4H-SiC, C-site Cr (CrC), on the 2a site with 4 Si neighbours at a mean 1.89 Å
functional: r²SCAN
remark: this charge state isn't settled
nearest-neighbor Cr-C distance (charge state +2): 2.02 Å
off-center distance of the Cr dopant, charge state +2: 1.51 Å

bare platinum(111), reaction aniline → NHPh* + H* (by N-H scission), 1.07 nm² cell
functional: optB88-vdW//r2SCAN+rVV10
remark: r2SCAN+rVV10 missed its lab check on barriers; its electronic state is in doubt
barrier height measured from the adsorbed state: 1.14 eV
ΔE‡ relative to the separated reactants: -0.86 eV

isolated neutral Co–Au diatomic system, lowest electronic state found, spin-unrestricted
functional: scalar-relativistic r2SCAN
remark: spin-contaminated, so the true ground state's may differ
net unpaired electron count at an internuclear distance of 1.1 Å: 2
net unpaired electron count at an internuclear distance of 1.4 Å: 2
net unpaired electron count at an internuclear distance of 1.5 Å: 2

zinc-blende InP, P-site H (HP), neutral, H relaxed off the site, like an interstitial beside a vacancy
functional: r2SCAN + T-matrix and Boltzmann transport
remark: this method missed its lab check
defect concentration nd that lowers κL by 10% at 300 K: 9.8e+17 cm⁻³
defect concentration nd that lowers κL by 50% at 300 K: 1.8e+19 cm⁻³

Al2O3 (R-3c, #167), corundum-type structure, in biaxial tension in (10-10), equal strains in the plane, free along its normal
functional: r²SCAN
remark: past the first instability in r2SCAN
volumetric strain under a biaxial strain of 12%: 20.7 %

gas-phase reaction Mo(O)Me4 → Mo(O)Me3 + Me
functional: r2SCAN-D4//PBE0-D3(BJ)
bond dissociation enthalpy (BDE) at 298 K: 130.3 kJ/mol

bromellite (BeO), Be-site Ga (GaBe)
functional: DD-RSH-CAM
remark: a further charge may be stable; this method missed its lab check
most positive stable charge state: 1 e
lowest stable defect charge state: -5 e

monoclinic (P21/c) Hf0.5Zr0.5O2 with Nd on 12.5% of the cation sites and compensating vacancies on 3.12% of the O sites, stress-free, one quasi-random Hf14Zr14Nd4O62 cell
functional: PBEsol
remark: not checked against measurements
smallest of the three pseudocubic lattice parameters: 5.178 Å
median of the three pseudocubic lattice parameters: 5.236 Å
longest pseudocubic axis: 5.325 Å

NaPt3B (P6/mmm), r2SCAN structure
functional: r2SCAN + Boltzmann transport with a constant mean free path
remark: this method missed its lab check; a component's sign depends on the scattering that is assumed; the bands' parts of the mean Hall coefficient nearly cancel, so unequal scattering could change even its sign
initial slope dρ_H/dB of the ordinary Hall resistivity for B ∥ a at 295 K (negative if electron-like): -1.54 ×10⁻¹⁰ m³/C
RH (ordinary, B → 0, B ∥ c, T = 295 K, negative if electron-like): 1.81 ×10⁻¹⁰ m³/C
295 K ordinary Hall coeff. (low field, avg. over directions, − for electrons, + for holes): -0.422 ×10⁻¹⁰ m³/C

amorphous In-Ga-Zn oxide (In:Ga:Zn = 2:1:1), O atom (neighbours Ga at 1.88 Å (which has 4 O), In at 2.11 Å (6 O), In at 2.12 Å (6 O); 2.48 Å from the defect) at an O vacancy (charge +1; the missing O was bonded to 1 In, 2 Ga and 1 Zn; nearest metals Ga at 1.8 Å, Ga at 1.9 Å, In at 2.2 Å, Zn at 2.2 Å and In at 3.7 Å)
functional: LAK on r2SCAN geometries
remark: a learned potential made the glass; this form is never the stable one in HSE06
spin-up minus spin-down s-electron count in the atomic PAW sphere: 0.007 electrons
p component of the local spin magnetization in the PAW sphere: 0.063 electrons

cleavage of the Ge–H bond in the SiGe cluster model GeH(SiH3)(OH)-H by aqueous F⁻, 3 further explicit waters, etchant at 1 mol/L, associative path
functional: ωB97M-V/C-PCM//B3LYP-D4
remark: this method missed its lab check
ΔGRC relative to isolated reactants (T = 25 °C): 25.6 kJ/mol
ΔG for forming the first intermediate, an adduct, from the separate reactants at 25 °C: 35.5 kJ/mol
free energy of intermediate 2, with the bond cleaved and a new group on the centre, relative to the isolated reactants at 25 °C: 139.8 kJ/mol
free energy of the H-transfer transition state TS3 relative to the isolated reactants at 25 °C: 143.2 kJ/mol
relative Gibbs energy of the post-reaction complex (25 °C, separated reactants as zero): 13.9 kJ/mol

(2×1)-reconstructed Si(100) surface with each dimer atom capped by a single H, ordered monolayer of the alkene C8H7F9 (Si-H* + R-CH=CH2 → Si-CH2CH2R*, R = 1H,1H,2H,2H-perfluorohexyl), 3.38 molecules per nm², 2 per cell
functional: rev-vdW-DF2
remark: this kind of calculation missed its lab check; such tilts were far too large
tail tilt ⟨θ⟩ from the surface normal: 40.5 deg

LiNbO3 (R3c), LiNbO3-type structure, in tension along [2-1-10], other stresses relaxed
functional: RPBE
remark: the same calculation in r2SCAN missed its lab check
ideal tensile strength (first maximum of the true stress): 4.96 GPa

amorphous Si3N4 with one added Cs atom, Fermi level at mid-gap
functional: HSE06 on r2SCAN geometries
remark: not checked against measurements; a learned potential made the glass; the guest binds to a flaw of the glass in some cells
thermodynamically stable charge state: 1 e

gaseous SiH2(NHtBu)2
functional: PBE0-D3(BJ)
total dipole moment: 1.22 D
highest occupied molecular orbital (HOMO) energy: -6.43 eV
calculated energy difference between the LUMO and the HOMO: 6.19 eV
zero-point vibrational energy (ZPVE): 774.4 kJ/mol
molar entropy under standard conditions of pressure, 298 K: 502 J/(mol K)
strongest infrared absorption peak, harmonic wavenumber: 927 1/cm

layer of O adatoms on the Si-terminated (10-12) surface of TaSi2, 1.53 nm² cell
functional: rev-vdW-DF2
remark: the surface itself rearranges; lies above a mixture of thinner and denser layers in rev-vdW-DF2
φ (coverage 5.9 nm⁻²): 4.90 eV
q_Bader per adsorbate (average, 5.9 nm⁻²): -1.54 e
φ (coverage 7.9 nm⁻²): 4.88 eV
q_Bader per adsorbate (average, 7.9 nm⁻²): -1.53 e
φ (coverage 9.8 nm⁻²): 5.06 eV
q_Bader per adsorbate (average, 9.8 nm⁻²): -1.53 e